According to r2SCAN+rVV10, an unsupported 5-cation-layer HfO$_{2}$ (211) slab cleaved from the antipolar Pbca phase (ε$_{∥}$ = +1.5% (biaxial), both faces clean, (hkl) in the 10.0 × 5.2 × 5.0 Å setting) (remark: not checked against measurements) has an in-plane stress along the cell's 7.36 Å edge (of the equally strained bulk crystal, positive if tensile) of 6.11 GPa, an in-plane stress perpendicular to the cell's 7.36 Å edge (of the equally strained bulk crystal, positive if tensile) of 6.34 GPa, an in-plane shear stress magnitude along the cell's 7.36 Å edge (of the equally strained bulk crystal) of 0.53 GPa, a surface stress along the cell's 7.36 Å edge (positive if tensile) of 3.48 N/m, a surface stress perpendicular to the cell's 7.36 Å edge (positive if tensile) of 3.73 N/m and a magnitude of the shear surface stress along the cell's 7.36 Å edge of 0.00 N/m.